crystal, space group, system, functional, remark, result
Rb2AgInBrCl5, I4mm, -, PET-MAD-S 1.6 (machine-learned potential), -, energy of formation -1.61 eV/atom
(110)-oriented B3 AlP surface, -, 9.7 Å film, hybrid DFT (HSE06), -, electron affinity 4.56 eV
BiSbS₂I₂, #31, -, PBE+D4, doubtful, hole mass (harmonic mean over directions) 0.558 m_e
W₃MoSe₈, #25, "S_Se defect (site 1 of 4), 1 in 16", PBE+D3(BJ), -, lattice constant a 3.272 Å; lattice constant b 12.75 Å; lattice constant c 5.667 Å; mean distance from the doped site to its 3 nearest neighbours 2.411 Å; change in volume per atom -0.716 %